First-principles data

| crystal | case | theory | remark | net GPC (Ir, 100 °C) [atoms/nm²] |
|---|---|---|---|---|
| thermal ALD of Ir on Ir(211) using IrF6 and HCOOH | doses: 10 Pa for 2 s then 100 Pa for 10 s, with 5 s purges | a mean-field microkinetic model on rev-vdW-DF2 (worse than guessing on published processes) | this model missed its lab check; every site acts as a step edge in the model; no growth of Ir; that may be false, as this functional puts deposition too far uphill | 0.014 |